Computed values

RPBE on r2SCAN geometries predicts that Nb_Ir at the unstable stacking fault along the 1/6[11-2] slip path on (111) in cubic Ir (Fm-3m) (remark: not checked against measurements) has a segregation energy (on the site nearest the fault plane, negative if bound) of -0.050 eV and a segregation energy (on the lowest site near the fault, negative if bound) of -0.169 eV.
rev-vdW-DF2//r2SCAN+rVV10 predicts that F-covered Cu(110) at a coverage of 22.3 F atoms/nm², starting from the clean surface (surface area of 0.72 nm² per cell) (remark: a rebuilt layer, which a real surface needn't reach; r2SCAN+rVV10 missed its lab check on level shifts) has a work function of 6.66 eV and a change in work function from the unmodified surface of 1.93 eV.
r2SCAN gives tetragonal Hf$_{0.25}$Zr$_{0.75}$O$_2$ in P42/nmc with non-compensating O vacancies at 1.56% of the O sites (fully relaxed Zr$_{24}$Hf$_8$O$_{63}$ supercell, one special quasi-random structure) (remark: the same calculation in r2SCAN+rVV10 missed its lab check) an energy relative to the polar Pca21 phase of 40.5 meV per formula unit.
CCSD(T)//PBE0-D3(BJ) gives the gas-phase reaction Ti(iPr)Cl3 → TiCl3 + iPr a bond dissociation enthalpy at 298 K of 214.6 kJ/mol.
optB88-vdW//r2SCAN+rVV10 gives the reaction [C6H17N2Si]* + Mo(NtBu)2(NMe2)2 → NMe2* + [C6H17N2Si]Mo(NtBu)2(NMe2)* (Mo(NtBu)2(NMe2)2 = bis(tert-butylimido)bis(dimethylamido)molybdenum) at a full inhibitor layer of bis(dimethylamino)dimethylsilane (bound by SiMe2(NMe2)2 → SiC6H17N2* + ½ H2; 2.0 per nm²) on bare molybdenum(110) (A = 1.54 nm² per cell) (remark: not checked against measurements; a higher saddle may lie on the way; from a constrained structure, not a true saddle) a transition-state energy (relative to the separated reactants) of 2.51 eV and an activation barrier (from the adsorbed state) of 3.53 eV.
RPBE ΔSCF on r2SCAN+rVV10 geometries gives a Si atom (in C3H9Si; bonded to 3 C, and to N of the surface) of the adsorbed product of the step SiMe3(NMe2) → SiMe3* + NMe2* on pristine TiN (100) facet (0.86 nm⁻² coverage) (remark: not checked against measurements; the product may have lower forms; the hole is probably overscreened in this small cell) a core-level Si 2p3/2 binding-energy shift (relative to Si bonded to N and 3 C in gaseous SiMe3(NMe2), after adding the adsorbate-free surface's work function) of -1.60 eV.
r2SCAN gives a Ga atom (bonded to 4 O; 3.46 Å from the defect) at interstitial H (charge -1; as H on metal; nearest metals In at 1.8 Å, In at 1.9 Å, Ga at 2.8 Å, In at 3.4 Å and Ga at 3.5 Å) in amorphous In-Ga-Zn oxide (In:Ga:Zn = 2:1:1) (remark: not checked against measurements; a learned potential made the glass; usually not the lowest form at this charge; without the cell's charged background, about 0.2 eV higher per unit of positive charge; with the core hole its sign may differ) an initial-state Ga 1s binding-energy shift (relative to its element's mean in the defect-free film) of 0.20 eV and an initial-state Ga 1s binding-energy shift (relative to the same atom without the defect) of 0.00 eV.
r2SCAN predicts that a Zn atom (bonded to 4 O and 1 H; to 5 O without the defect; 1.86 Å from the defect) at an O vacancy holding one H (charge +1; as H on metal; the missing O was bonded to 1 In, 1 Ga and 1 Zn; nearest metals Ga at 1.7 Å, Zn at 1.9 Å, In at 2.9 Å, Zn at 3.5 Å and Ga at 3.5 Å) in amorphous phase of In-Ga-Zn-O with 1:2:1 cation stoichiometry (remark: not checked against measurements; a learned potential made the glass; includes a lasting rearrangement of the glass; without the cell's charged background, about 0.2 eV higher per unit of positive charge; with the core hole its sign may differ) has an initial-state Zn 1s binding-energy shift (relative to its element's mean in the defect-free film) of 0.56 eV and an initial-state Zn 1s binding-energy shift (relative to the same atom without the defect) of 0.78 eV.
CCSD(T)//ωB97X-D3(BJ) predicts that dissociative ionization of gaseous RhF(CO)$_2$ by electron impact to give RhF(CO) + CO⁺ + 2 e⁻ (remark: not checked against measurements; a ground state's spin is unsure) has a thermochemical threshold energy at 0 K of 15.92 eV.
optB88-vdW//r2SCAN+rVV10 predicts that (2,4-dimethylpentadienyl)(ethylcyclopentadienyl)ruthenium adsorbed on a full inhibitor layer of acetylacetone (enol) (bound by Hacac → C5H7O2* + ½ H2; 2.5 per nm²) on bare ruthenium(0001) (A = 1.57 nm² per cell) (remark: not checked against measurements) has a molecular adsorption energy (negative if bound) of -1.17 eV.
rev-vdW-DF2 gives Mo(CO)₄/t-MoSi₂(112) (Si-terminated) (remark: some starts fell apart, so it may be short-lived) a net Bader charge on the adsorbate of -1.74 e, a work function change on adsorption (one adsorbate per 1.24 nm²) of 0.35 eV and a highest harmonic wavenumber of the adsorbate of 1997 cm-1.
PBE0-D3(BJ)//ωB97X-D3(BJ) gives the gas-phase dissociative ionization e⁻ + CH2=CF → CF + CH2⁺ + 2 e⁻ (parent molecule: 1-fluorovinyl radical) (remark: not checked against measurements) a thermochemical threshold energy at 0 K of 15.94 eV.
LAK with a full core hole on r2SCAN geometries predicts that the O atom (of those within 4 Å) whose 1s level changes most at an O vacancy (charge +2) in non-crystalline In-Zn oxide of metal composition In:Zn = 1:1 (remark: such values missed their lab check; a learned potential made the glass; some sites aren't minima in HSE06; some sites include a lasting rearrangement of the glass) has a shift of the onset of the O K-edge absorption (relative to the same atom without the defect, mean over 16 sites) of -0.27 eV, a shift of the onset of the O K-edge absorption (relative to the same atom without the defect, lowest of 16 sites) of -0.79 eV, a shift of the onset of the O K-edge absorption (relative to the same atom without the defect, highest of 16 sites) of 0.24 eV, a scatter (1σ) of the shift of the onset of the O K-edge absorption (over 16 sites) of 0.30 eV, a shift of the onset of the O K-edge absorption (relative to the same atom without the defect, mean over the 6 sites where it's bonded to 2 In and 2 Zn) of -0.29 eV and a shift of the onset of the O K-edge absorption (relative to the same atom without the defect, mean over the 4 sites where it's bonded to 3 In and 1 Zn) of -0.13 eV.
PBEsol on r2SCAN+rVV10 geometries predicts that rutile TiO2 with 1 Al for Ti and 1 interstitial H in 8 formula units (lowest arrangement found, (001) film at 0% biaxial strain, space group P1, the ideal rutile cell's axes a ≤ b) (remark: not checked against measurements) has a mean Born effective charge of Al along a of 3.59 e, a mean Born effective charge of Al along b of 3.53 e, a mean Born effective charge of Al along c of 3.88 e, a mean Born effective charge of Ti along a of 5.72 e, a mean Born effective charge of Ti along b of 5.89 e and a mean Born effective charge of Ti along c of 6.93 e.
TASK on r2SCAN geometries gives silicon (space group Fd-3m) substitutionally doped with antimony to 9.2×10²⁰ atoms/cm³ (1.85 atomic percent) (periodically repeated neutral dopants, lattice constants fixed at the undoped r2SCAN values, no SOC) (remark: not checked against measurements) a Fermi level above the conduction band edge (undoped host with as many electrons in rigid bands) of 0.270 eV and a density of states at the Fermi level (undoped host with as many electrons in rigid bands) of 6.2e+21 per eV per cm³.
r2SCAN-D4//ωB97X-D3(BJ) gives the gas-phase EI fragmentation GaClBr + e⁻ → [GaBr]⁺ + Cl + 2e⁻ (remark: not checked against measurements) a thermochemical threshold energy at 0 K of 11.84 eV.
CCSD(T)//ωB97X-D3(BJ) predicts that WOCl$_4$ + BH$_3$ → WH(O)Cl$_3$ + BH$_2$Cl (gas-phase ligand exchange) (remark: not checked against measurements) has a reaction enthalpy at 298 K of -22.2 kJ/mol.
rev-vdW-DF2//r2SCAN+rVV10 gives the reaction OH(surface) + 1/2 F2(g) → F(surface) + 1/2 O2(g) + 1/2 H2(g) on restructured amorphous InGaZnO$_4$ bearing OH groups, of which 3.4 per nm² have been replaced with fluorine (surface area of 1.16 nm² per cell) (remark: not checked against measurements; one patch of a glass that a learned potential made) a mean reaction energy (from zero up to this coverage) of -0.51 eV.
HSE06 (partly with r2SCAN force constants) + T-matrix and Boltzmann transport predicts that the point defect C$_\text{Al}$ in AlN (defects of charge +1 at 1×10²⁰ cm⁻³, no scattering by free electrons or holes, mean over crystal directions) (remark: the same calculation in r2SCAN missed its lab check on dopants that give free carriers; the defect's scattering is probably a little low) has a lattice thermal conductivity at 300 K (with only the defect's force-constant change) of 246 W/(m K).
ωB97M-V//ωB97X-D3(BJ) gives the gas-phase dissociation CH2NHMe → NHMe + CH2 (parent molecule: methylaminomethyl radical) (remark: not checked against measurements) a bond dissociation energy at 0 K of 4.27 eV.
ωB97M-V/C-PCM//B3LYP-D4 gives the oxidative attack of peracetic acid on the Si–Ge bond of SiH$_2$(OH)–Ge(SiH$_3$)$_3$ (a cluster mimicking SiGe) in aqueous medium (stepwise oxidative pathway, 1 M etchant, 3 added explicit waters) (remark: this method missed its lab check) a Gibbs energy of the reactant complex relative to the separated reactants (25 °C) of 20.9 kJ/mol, a Gibbs energy of the intermediate relative to the separated reactants (adduct, 25 °C) of 77.5 kJ/mol, a Gibbs energy of the second transition state relative to the separated reactants (Ge-O forms, Si-Ge breaks and O-O breaks, 25 °C) of 85.6 kJ/mol and a Gibbs energy of the product complex relative to the separated reactants (25 °C) of -412.3 kJ/mol.
HSE06 + Boltzmann transport with a constant mean free path predicts that Lu3SnC (Pm-3m) (r2SCAN structure) (remark: not checked against measurements) has a transverse orbital magnetoresistance Δρ/ρ (averaged over three axes, with field times mean free path at 100 T nm) of 0.40 %, a transverse orbital magnetoresistance Δρ/ρ (averaged over three axes, with field times mean free path at 1000 T nm) of 17 %, a longitudinal orbital magnetoresistance Δρ/ρ (averaged over three axes, with field times mean free path at 100 T nm) of 0.061 % and a longitudinal orbital magnetoresistance Δρ/ρ (averaged over three axes, with field times mean free path at 1000 T nm) of 2.1 %.
HSE06 gives the point defect H$_\text{As}$ in cubic BAs (q = -1, S = 1/2, H displaced from the lattice site) an on-site force constant of H (softest direction) of 2.5 eV/Å², an on-site force constant of H (intermediate direction) of 2.8 eV/Å² and an on-site force constant of H (stiffest direction) of 22.9 eV/Å².
PBEsol gives an adsorbed Al atom on C2/m CuAl(110) with Al termination (β = 125° unit cell, ideal cut with the energetically most stable termination) (remark: not checked against measurements; this ideal face wouldn't be stable in equilibrium) an effective formation energy (against the bulk, stoichiometric crystal at 300 °C) of -0.13 eV.
r2SCAN+rVV10//rev-vdW-DF2 predicts that Br atom transfer from adsorbed TaBr$_2$ to the Si-terminated TaSi$_2$(10-12) surface, leaving TaBr* (remark: the same calculation in rev-vdW-DF2 missed its lab check) has an activation barrier from the adsorbed reactant of 0.30 eV.
binary-encounter-Bethe (BEB) theory on Hartree-Fock orbitals with an ωB97M-V threshold predicts that gaseous MnOCl2 (name: dichlorooxomanganese) (remark: not checked against measurements; its ionization threshold is unsure; Hartree-Fock's electronic state may differ from DFT's) has a peak total electron-impact ionization cross section of 9.68 Å² and an electron energy at the peak of the ionization cross section of 80 eV.
transition-state theory on rev-vdW-DF2//r2SCAN+rVV10 predicts that butanethiol adsorbed on amorphous Si2N2O with 1.7 NH2, 3.4 OH and 3.4 NH per nm² (1.18 nm² cell, gas at 10 Pa) (remark: not checked against measurements; one patch of a glass that a learned potential made; the slab has a lower form) has a log10 of the equilibrium fractional coverage by the intact molecule, ignoring reactions (250 °C) of -7.2.
r2SCAN gives interstitial hydrogen in amorphous indium gallium zinc oxide (In:Ga:Zn = 1:1:2) (charge: -1, H–Zn bonds: 1.66 Å and 1.68 Å, nearest O to H: 2.49 Å) (remark: a learned potential made the glass; this method's wavenumbers just missed their lab check) a highest harmonic wavenumber of H of 1626 cm-1 and a Bader charge of H of -0.44 e.
rev-vdW-DF2 gives the sublimation Al2(C4H7O3)2(Me)4(s) → Al2(C4H7O3)2(Me)4(g) (C4H7O3 has SMILES COC(=O)C(C)[O-]) (molecular solid in P21/c, primitive cell of 2 formula units, assumed to pack like the corresponding gallium compound) (remark: this method missed its lab check on differences between like compounds) a change in zero-point energy on sublimation of -8.2 kJ/mol.
rev-vdW-DF2 predicts that a single K atom adsorbed on a suspended 2H-WS$_2$ monolayer (remark: a shallow level, mostly set by the cell's size; depends on the cell's size; such values missed their lab check) has a transition level above valence band (+1/0) of 1.50 eV, a transition level below conduction band (+1/0) of 0.37 eV and a transition level relative to the vacuum level (+1/0) of -4.43 eV.
r2SCAN predicts that interstitial Tl in amorphous InGaZnO$_4$ (Fermi level at the middle of the band gap) (remark: not checked against measurements; a learned potential made the glass; the cell was lower at charge +2, which isn't counted; charge or spin leaves the guest in some cells) has a most stable charge state of 1 e.
scalar-relativistic MP2 predicts that an isolated pair of neutral Fe and Ru atoms (lowest electronic state found, spin-unrestricted) (remark: unlike r2SCAN's) has a net number of unpaired spins (1.5 Å apart) of 0.00.